Simulation summary

formula  space group  lab value  method  remark  result
La3MnGaSe7  P63  -  DFT (r2SCAN)  -  largest local moment 4.33 μB; magnetization 0.00 T; energy of the lowest non-ferromagnetic order relative to the ferromagnetic state -70 meV per magnetic atom
MnV$_{2}$O$_{6}$ (manganese metavanadate)  No. 139  -  r2SCAN+U  -  largest local moment 3.97 μB; magnetization 0.00 T; energy of the lowest non-ferromagnetic order relative to the ferromagnetic state -4 meV per magnetic atom
PdAgF$_{6}$  No. 2  -  DFT (r2SCAN)  -  largest local moment 0.55 μB; magnetization 0.00 T; energy of the lowest non-ferromagnetic order relative to the ferromagnetic state -1 meV per magnetic atom
Hf$_{2}$MnO$_{5}$  No. 63  -  DFT (PBE)  -  largest local moment 3.98 μB; magnetization 0.00 T; energy of the lowest non-ferromagnetic order relative to the ferromagnetic state -20 meV per magnetic atom
Pb$_{8}$BeMn$_{8}$O$_{32}$B$_{7}$  No. 1  -  r2SCAN+U  the magnetic order is undecided  largest local moment 3.33 μB; magnetization 0.52 T
Ba2MnCrO6  R-3m  -  DFT (r2SCAN)  -  largest local moment 2.35 μB; magnetization 0.09 T; magnitude of the spin polarization at the Fermi level 100 %; energy of the lowest non-ferromagnetic order relative to the ferromagnetic state -75 meV per magnetic atom
Mn$_{3}$YO$_{6}$  No. 26  -  DFT (r2SCAN)  -  largest local moment 4.12 μB; magnetization 0.23 T; magnitude of the spin polarization at the Fermi level 100 %; energy of the lowest non-ferromagnetic order relative to the ferromagnetic state -28 meV per magnetic atom
PdNiF$_{6}$  No. 148  saturation moment per atom = 0.177 μB (LiSbF6 type, 4.2 K, magnetization vs 1/H)  r2SCAN+U  -  largest local moment 1.73 μB; magnetization 0.25 T; energy of the lowest non-ferromagnetic order relative to the ferromagnetic state 1 meV per magnetic atom
CoCaC  No. 131  -  DFT (r2SCAN)  -  largest local moment 1.66 μB; magnetization 0.00 T; magnitude of the spin polarization at the Fermi level 0.0 %; energy of the lowest non-ferromagnetic order relative to the ferromagnetic state -131.3 meV per magnetic atom
FeZnY$_{2}$O$_{6}$  No. 14  -  r2SCAN+U  -  largest local moment 3.40 μB; magnetization 0.41 T; energy of the lowest non-ferromagnetic order relative to the ferromagnetic state 6 meV per magnetic atom
Bi$_{3}$NiSc$_{5}$  No. 193  -  DFT (r2SCAN)  -  largest local moment 0.46 μB; magnetization 0.11 T; magnitude of the spin polarization at the Fermi level 32 %; energy of the lowest non-ferromagnetic order relative to the ferromagnetic state 4 meV per magnetic atom
Rb2NaFeCl6  Fm-3m  -  r2SCAN+rVV10  -  largest local moment 4.00 μB; magnetization 0.00 T; energy of the lowest non-ferromagnetic order relative to the ferromagnetic state -8 meV per magnetic atom